Relaxed structures from a DFT study of Fe on Hf's site in HfZrO4 (Pc); polar orthorhombic phase, Hf and Zr in alternate (001) planes

They can include metastable forms, forms that only their symmetry keeps from distorting, and reference structures, such as a clean host or a free molecule. Many lattices were held, and may come from another functional. Learned potentials proposed many of the starting structures, and made any amorphous part.

A supercell with the defect (1 Fe, 23 Hf, 96 O and 24 Zr atoms, charge +1, net moment 3 μB), relaxed in HSE06:
144
Lattice="-5.2731 -10.1022 5.0861 -5.25 5.0511 -10.1482 5.2808 -5.0511 -10.1641" pbc="T T T"
Zr -0.15 -1.176 -17.749
O -1.389 -4.802 -16.469
O -1.569 0.004 -16.418
O -3.155 -2.46 -15.831
O -0.661 -2.119 -15.785
Hf -2.427 -6.209 -15.214
Hf 0.225 -3.922 -15.198
Fe -2.17 -1.272 -15.044
O -3.648 -0.235 -14.137
O -3.816 -5.237 -13.953
O -1.135 0.078 -13.991
O -1.181 -4.875 -13.948
O -1.913 -2.185 -13.48
O -4.534 -7.921 -13.431
O -1.913 -7.24 -13.443
O -4.54 -2.901 -13.393
O 0.737 -2.892 -13.422
Zr -2.779 -8.918 -12.675
Zr -5.427 -6.269 -12.679
Zr -0.139 -6.258 -12.674
Zr -2.793 -3.916 -12.657
Zr 2.513 -3.877 -12.694
Zr -0.068 -1.203 -12.66
Zr -2.754 1.141 -12.746
O -4.023 -0.186 -11.475
O -4.083 -10.249 -11.404
O -1.421 -9.925 -11.391
O -4.044 -5.238 -11.404
O 1.242 -5.235 -11.442
O -1.41 -4.895 -11.407
O 3.874 -4.868 -11.398
O -1.387 0.173 -11.439
O -3.353 -7.896 -10.87
O -6.006 -7.315 -10.911
O -0.71 -7.259 -10.87
O -3.357 -2.855 -10.889
O 1.913 -2.841 -10.923
O -5.99 -2.207 -10.882
O -0.744 -2.236 -10.942
O -3.348 2.192 -10.891
Hf 2.829 -6.225 -10.154
Hf 0.198 -3.888 -10.164
Hf -2.436 -1.18 -10.165
Hf -5.06 1.179 -10.17
Hf -2.431 -11.289 -10.13
Hf -5.063 -8.915 -10.117
Hf 0.197 -8.921 -10.128
Hf -2.448 -6.232 -10.133
Hf -5.087 -3.88 -10.141
O -3.782 -10.283 -8.869
O -1.154 -9.934 -8.865
O -3.829 -5.234 -8.88
O 1.453 -5.228 -8.943
O -6.456 -4.879 -8.874
O -1.193 -4.86 -8.893
O -3.827 -0.17 -8.922
O -6.459 0.192 -8.88
O -1.187 0.174 -8.906
O 4.088 -4.856 -8.846
O -1.894 -12.288 -8.351
O -7.166 -7.273 -8.38
O -1.933 -7.246 -8.365
O 3.371 -7.233 -8.369
O -4.567 -2.859 -8.361
O 0.724 -2.822 -8.439
O -1.928 -2.178 -8.377
O -4.565 -7.942 -8.344
O 0.751 -7.912 -8.325
O -7.185 -2.173 -8.347
O -4.575 2.186 -8.34
Zr 2.526 -8.908 -7.665
Zr -0.128 -11.276 -7.571
Zr -2.76 -8.92 -7.592
Zr -5.423 -6.236 -7.592
Zr -0.166 -6.218 -7.618
Zr -8.056 -3.857 -7.598
Zr -2.795 -3.858 -7.603
Zr 2.432 -3.891 -7.575
Zr -5.415 -1.187 -7.611
Zr -0.146 -1.187 -7.625
Zr -2.791 1.185 -7.62
O 0.991 -5.003 -6.523
O -4.043 -10.28 -6.312
O 1.238 -10.08 -6.308
O -1.423 -9.932 -6.308
O -9.312 -5.215 -6.314
O -4.093 -5.22 -6.32
O -6.701 -4.863 -6.318
O -1.52 -4.9 -6.323
O -4.04 -0.181 -6.347
O -1.425 0.188 -6.335
O -0.713 -12.285 -5.785
O -3.356 -7.895 -5.813
O -0.687 -7.257 -5.803
O -5.997 -7.247 -5.794
O -8.652 -2.784 -5.824
O -3.383 -2.837 -5.807
O 1.884 -2.803 -5.822
O -5.999 -2.174 -5.796
O -0.748 -2.215 -5.842
O -3.403 2.226 -5.812
Hf 0.181 -13.976 -5.062
Hf -5.087 -8.911 -5.063
Hf -7.727 -6.239 -5.061
Hf -2.473 -6.23 -5.058
Hf -5.098 -3.864 -5.06
Hf 0.164 -3.873 -5.097
Hf -2.444 -1.187 -5.086
Hf -2.465 -11.3 -5.045
Hf 0.117 -8.906 -4.998
O -3.825 -10.255 -3.802
O -1.197 -9.925 -3.801
O -9.099 -5.234 -3.791
O -3.812 -5.215 -3.8
O -6.461 -4.875 -3.792
O -1.147 -4.912 -3.81
O -3.825 -0.183 -3.828
O -1.188 0.158 -3.802
O -1.936 -12.284 -3.271
O -4.561 -7.898 -3.278
O -1.916 -7.26 -3.286
O -7.202 -7.236 -3.267
O -4.554 -2.869 -3.263
O 0.723 -2.924 -3.269
O -1.908 -2.203 -3.296
Zr -2.807 -8.912 -2.507
Zr -0.148 -6.266 -2.537
Zr -5.433 -6.231 -2.514
Zr -2.776 -3.865 -2.521
Zr -0.136 -1.213 -2.53
O -1.41 -4.879 -1.255
O -4.071 -10.267 -1.247
O -1.423 -9.94 -1.248
O -4.059 -5.226 -1.236
O -3.374 -7.898 -0.714
O -6.012 -7.263 -0.724
O -3.352 -2.852 -0.71
O -0.725 -2.205 -0.738
Hf -2.469 -11.281 0.009
Hf -5.105 -8.925 0.022
Hf -2.461 -6.23 0.006
O -3.837 -10.295 1.281
O -3.814 -5.231 1.291
O -4.572 -7.909 1.806
